Pt2NiCuAl6 in #156; DFT-PBEsol (remark: without LO-TO splitting); top zone-centre optical mode: 378 cm-1
Cs5AuBr4 in #139; DFT-PBEsol (remark: without LO-TO splitting); top zone-centre optical mode: 91 cm-1
MgY2S3 in #164; DFT-PBEsol (remark: without LO-TO splitting); top zone-centre optical mode: 349 cm-1
Ti3Pt3Ge2Si in #44; MACE-MPA-0 (machine-learned potential) (remark: without LO-TO splitting); top zone-centre optical mode: 319 cm-1
MgHg3S3Se in R3m; DFT-PBEsol (remark: without LO-TO splitting); top zone-centre optical mode: 338 cm-1
V5Al4 in #139; DFT-PBEsol (remark: without LO-TO splitting); top zone-centre optical mode: 360 cm-1
In5GaSb6 in #5; MACE-MPA-0 (machine-learned potential) (remark: without LO-TO splitting); top zone-centre optical mode: 192 cm-1
ordered Cs0.75Na0.25Te in #71; DFT-PBEsol (remark: without LO-TO splitting); top zone-centre optical mode: 213 cm-1